Calculated properties

When Cl atom loss on electron ionization of gaseous Ti(GeH₃)Cl₃ leaving a rearranged Ti(GeH₃)Cl₂⁺ cation and 2 free electrons is calculated with ωB97M-V//ωB97X-D3(BJ) (remark: not checked against measurements; a ground state's spin is unsure), the thermodynamic threshold (T = 0 K) is 12.01 eV.

When C on O's site next to interstitial Cu in alpha-quartz SiO2 (P3221) (charge -1, atom: Cu with 2 O at 1.79 to 1.87 Å, part of the defect) is calculated with r2SCAN ΔSCF (remark: such values missed their lab check, which had only other elements), the ΔE_B(Cu 2p) relative to Cu_i (q = +1) is -2.39 eV, the initial-state term of ΔE_B(Cu 2p) (reference: interstitial Cu, defect charge +1) is -2.02 eV and the final-state contribution to the Cu 2p core-level shift relative to interstitial Cu in charge state +1 is -0.37 eV.

When the CH₂ICHO/Ru(0001) adsorption system is calculated with rev-vdW-DF2 (remark: some starts fell apart, so it may be short-lived), the shortest interfacial O–Ru bond, adsorbate O to surface Ru is 2.19 Å, the shortest interfacial C–Ru bond, adsorbate C to surface Ru is 2.12 Å, the shortest interfacial I–Ru bond, adsorbate I to surface Ru is 2.67 Å, the O–C bond length in the adsorbate is 1.42 Å, the maximum C–H bond distance in the adsorbate is 1.11 Å and the C–C bond length in the adsorbate is 1.50 Å.

We ran GGA-PBEsol on polar o-Hf₀.₅Zr₀.₅O₂ with 6.25% of the cations replaced by Ti (stress-free, one quasi-random Hf15Zr15Ti2O64 cell, single domain, axis 1 the long one and 3 along the polarization as counted from fluorite) (remark: not checked against measurements) and found that its stiffness tensor element c11 is 340 GPa, its stiffness tensor element c22 is 376 GPa, its stiffness tensor element c33 is 367 GPa, its stiffness tensor element c23 is 119 GPa, its stiffness tensor element c13 is 95 GPa and its stiffness tensor element c12 is 129 GPa.